Within DD-RSH-CAM, substitutional Ga on the Bi site (GaBi) in α-Bi₂Te₃ (remark: a further charge may be stable; a charge may not be stable; this method missed its lab check) is found to have a most positive stable charge of 0.00 e and a lowest stable charge state of -2 e.
Na at an interstitial site (Naᵢ) in bixbyite In₂O₃ in Ia-3, No. 206 was studied in DD-RSH-CAM (remark: a lower state may be missing; this method missed its lab check), where its most positive stable charge equals 1 e and its lowest stable charge state equals 0.00 e.